Simulation summary

Calculations on tetragonal LiFrPo in P4/nmm with PET-MAD-S 1.6 (machine-learned potential) yield a K0 of 12 GPa.